DFT results

Formula	System	Method	Remark	Common logarithm of the desorption rate coefficient k$_{des}$ in s⁻¹ at 200 °C	Common logarithm of the desorption rate coefficient k$_{des}$ in s⁻¹ at 300 °C	Common logarithm of the desorption rate coefficient k$_{des}$ in s⁻¹ at 400 °C
MoO$_2$I$_2$/Mo(110)	-	detailed balance with unit sticking on r²SCAN+rVV10//rev-vdW-DF2	the same calculation in rev-vdW-DF2 missed its lab check on binding energies	-55.2	-42.3	-33.3
H$_2$O adsorbed on Ru/Si-terminated CsCl-type RuSi(110)	-	detailed balance with unit sticking on optB88-vdW//rev-vdW-DF2	the same calculation in rev-vdW-DF2 missed its lab check on binding energies	10.9	11.5	11.9
HI adsorbed on the Si-terminated NbSi$_2$(10$\bar{1}$2) surface	-	detailed balance with unit sticking on r²SCAN+rVV10//rev-vdW-DF2	the same calculation in rev-vdW-DF2 missed its lab check on binding energies	11.2	11.8	12.1
C$_2$H$_6$/RhAl(110) with mixed Al/Rh termination	-	detailed balance with unit sticking on rev-vdW-DF2	this method missed its lab check on binding energies	11.8	12.1	12.3
I2 adsorbed on Si-terminated MnP-type RhSi(011) (axes b < a < c)	-	detailed balance with unit sticking on RPBE//rev-vdW-DF2	the same calculation in rev-vdW-DF2 missed its lab check on binding energies; some starts fell apart, so it may be short-lived	9.6	10.6	11.2
adsorbed TiF$_4$ on Si–Ti-terminated C54-TiSi$_2$(131) (lattice constants ordered a < b < c)	-	detailed balance with unit sticking on optB88-vdW//rev-vdW-DF2	the same calculation in rev-vdW-DF2 missed its lab check on binding energies; some starts fell apart, so it may be short-lived	-11.2	-6.4	-3.1
Al(CH$_3$)$_2$Cl/Rh(111)	-	detailed balance with unit sticking on RPBE//rev-vdW-DF2	the same calculation in rev-vdW-DF2 missed its lab check on binding energies; some starts fell apart, so it may be short-lived	11.6	12.6	13.4
WOF$_3$/W(110)	-	detailed balance with unit sticking on r²SCAN+rVV10//rev-vdW-DF2	the same calculation in rev-vdW-DF2 missed its lab check on binding energies	-33.8	-24.6	-18.1
IrF3 adsorbed on Ir(111)	-	detailed balance with unit sticking on RPBE//rev-vdW-DF2	the same calculation in rev-vdW-DF2 missed its lab check on binding energies	-12.7	-7.3	-3.6
AlH2(dmap) adsorbed on Al/Ni-terminated NiAl(110)	dmap: 1-dimethylamino-2-propoxide	detailed balance with unit sticking on rev-vdW-DF2	this method missed its lab check on binding energies	-4.3	-0.5	2.2
CH$_3$C(O)CHCCH$_2$/IrAl(110) with mixed Al/Ir termination	-	detailed balance with unit sticking on RPBE//rev-vdW-DF2	the same calculation in rev-vdW-DF2 missed its lab check on binding energies	3.6	6.3	8.3
MoF$_3$/β-Mo$_2$N(001) (mixed Mo/N termination)	-	detailed balance with unit sticking on rev-vdW-DF2	this method missed its lab check on binding energies	-31.4	-22.7	-16.6